Calculations on MgZnCl4 (P2/m) with PBE+D3(BJ) yield a mean distance from the Mg site to its 6 nearest neighbours of 2.494 Å.
Calculations on MgCuF3 (P2/m) with GGA-PBE yield a mean distance from the Mg site to its 6 nearest neighbours of 2.023 Å.